Hf3PtSe8 (P1) (biaxially strained by -3% in the (001) plane, cell otherwise fixed) was studied in rev-vdW-DF2, where its E_strained − E_unstrained equals 13.99 meV per atom and its half-trace of the in-plane stress tensor (compression negative) equals -3.317 GPa.